Hf3SrO7 in Cm, #8 | r²SCAN | net magnetic moment 0.00 μB/atom
NiTa5Ge2 in I4/mcm, #140 | r²SCAN | net magnetic moment 0.00 μB/atom
RaNd2FeO5 in I4/mcm | r²SCAN (remark: 4f moments left out; the magnetic order is undecided) | net magnetic moment 0.44 μB/atom
PtScAs in P6_3mc, #186 | r²SCAN | net magnetic moment 0.00 μB/atom
FeMnF6 in I4/mmm, #139 | r2SCAN+U | net magnetic moment 0.00 μB/atom
TlNaS2 in Pna2_1, #33 | r²SCAN | net magnetic moment 0.00 μB/atom
Ni3Si in Pm-3m, #221 | r²SCAN | net magnetic moment 0.00 μB/atom
In4SbAs3 in I-42m, #121 | r2SCAN+rVV10 | net magnetic moment 0.00 μB/atom
Li2PdCl4 in Cmce | HSE06 | net magnetic moment 0.00 μB/atom
Fe3Li5N4 in Cmmm, #65 | r²SCAN | net magnetic moment 0.00 μB/atom
PbGaRh2 in P6_3/mmc, #194 | r²SCAN | net magnetic moment 0.00 μB/atom
AlGaCdTe4 in I-4, #82 | r2SCAN+rVV10 | net magnetic moment 0.00 μB/atom
Hg2Ag2Na8S7 in Fmm2, #42 | r²SCAN | net magnetic moment 0.00 μB/atom
MnCoNiSb in F-43m | r²SCAN | net magnetic moment 1.51 μB/atom
NiSc6Te2 in P-62m, #189 | PBE | net magnetic moment 0.00 μB/atom
FeBiF6 in R-3, #148 | r2SCAN+U | net magnetic moment 0.00 μB/atom
TaHfTe4 in P2/m, #10 | r2SCAN+rVV10 | net magnetic moment 0.00 μB/atom
TiO2(H) | PBE | net magnetic moment 0.00 μB/atom
As3NS3 in R3m, #160 | r2SCAN+D4 | net magnetic moment 0.00 μB/atom
Ti2NaO4 in Imma, #74 | r²SCAN (remark: the magnetic order is undecided) | net magnetic moment 0.10 μB/atom
ZrTe3 in P2_1/m, #11 | rev-vdW-DF2 | net magnetic moment 0.00 μB/atom
Al5OsRe3W in P4mm, #99 | r²SCAN | net magnetic moment 0.00 μB/atom
Sc3Te in Pm-3m, #221 | PBE | net magnetic moment 0.47 μB/atom
SnCuCaF in P4/nmm, #129 | r²SCAN | net magnetic moment 0.00 μB/atom